Calculated properties

r²SCAN+rVV10 gives tricarbonyl(cycloheptatriene)molybdenum adsorbed on bare Cu(111) (0.88 nm² cell) (remark: the adsorbed molecule has a nearly broken bond) a d(C_ads–Cu_surf), shortest of 2.12 Å, a d(Mo_ads–Cu_surf), shortest of 2.75 Å, a maximum adsorption-induced Mo–C bond stretching in the molecule of 56 % and a Bader net charge of the adsorbate of -0.42 e.